Formula	Case	Theory	Remark	ε(0/-2) − E_VBM, Si [eV]
interstitial O near the interface of HfO₂/SiO₂ on Si(001)	upper (001) Si/SiO₂ face, interface 1, 0.8 Å into Si, bonded to 2 Si (charge 0) or 2 Si (charge -2)	TASK	one site in one model; the defect moves or rebonds away from this site; not converged with the cell's size; its depth differs with its charge; the same calculation in HSE06 missed its lab check	0.87